crystal  space group  case  functional  cubic forces at classical thermal displacements percent of harmonic  four phonon percent of heat carrying phonons scattering  tunnelling percent of conductivity
Y3MnGaS7  P63  at 600 K  r²SCAN  25  9  31